Computed values

At the r²SCAN+rVV10 level, zb-AlN:Hf with Hf on 18.8% of cation sites and compensating cation vacancies on 6.25% (fully relaxed, single Al₃₆Hf₉N₄₈ SQS) shows a mean Bader charge of Al of 2.49 e, a mean Bader charge of Hf of 2.34 e and a mean Bader charge of N of -2.31 e.

According to r²SCAN+rVV10, wurtzite AlN with 8.33% Zn and 8.33% Zr on the cation sublattice ((0001) film, ε_xx = ε_yy = +1%, single SQS cell (Al₄₀Zn₄Zr₄N₄₈)) has a mean Bader charge of Al of 2.50 e, a mean Bader charge of Zn of 1.09 e, a mean Bader charge of Zr of 2.30 e and a mean Bader charge of N of -2.36 e.

According to r²SCAN+rVV10, AlN with 16.7% cation-site B doping in the layered-hexagonal (h-BN-type) phase, layers held planar (epitaxially strained to the (0001) plane of the wurtzite phase at -1% biaxial strain, single Al₄₀B₈N₄₈ SQS) has a mean Bader charge of Al of 2.51 e, a mean Bader charge of B of 2.29 e and a mean Bader charge of N of -2.48 e.

At the r²SCAN+rVV10 level, rock salt AlN with Mg on 25% of the cation sites and Si on 25% of the cation sites (stress-free, one quasi-random Al24Mg12Si12N48 cell) shows a mean Bader charge of Al of 2.54 e, a mean Bader charge of Si of 3.13 e, a mean Bader charge of Mg of 1.71 e and a mean Bader charge of N of -2.48 e.

According to r²SCAN+rVV10, AlN with 25% cation-site In doping in the layered-hexagonal (h-BN-type) phase, layers held planar (fully relaxed, single Al₃₆In₁₂N₄₈ SQS) has a mean Bader charge of Al of 2.51 e, a mean Bader charge of In of 1.64 e and a mean Bader charge of N of -2.30 e.

According to r²SCAN+rVV10, AlN with 16.7% cation-site Gd doping in the layered-hexagonal (h-BN-type) phase, layers held planar (epitaxially strained to the (0001) plane of the wurtzite phase at +1% biaxial strain, single Al₄₀Gd₈N₄₈ SQS) has a mean Bader charge of Al of 2.50 e, a mean Bader charge of Gd of 1.85 e and a mean Bader charge of N of -2.40 e.

At the r²SCAN+rVV10 level, polar orthorhombic (Pca2_1) HfO₂, Al on 6.25% of cation sites, Ti on 3.12% of cation sites, compensating O vacancies on 1.56% of O sites (fully relaxed, single Hf₂₉Al₂TiO₆₃ SQS) shows a mean Bader charge of Al of 2.59 e, a mean Bader charge of Hf of 2.73 e, a mean Bader charge of Ti of 2.35 e and a mean Bader charge of O of -1.37 e.

According to r²SCAN+rVV10, wurtzite Al₀.₇₅Sc₀.₂₅N with substitutional Si (4.17% of cations) and substitutional C (4.17% of anions) (fully relaxed, single Al₃₄Sc₁₂Si₂C₂N₄₆ SQS) has a mean Bader charge of Al of 2.49 e, a mean Bader charge of Sc of 1.89 e, a mean Bader charge of Si of 3.05 e, a mean Bader charge of N of -2.33 e and a mean Bader charge of C of -3.02 e.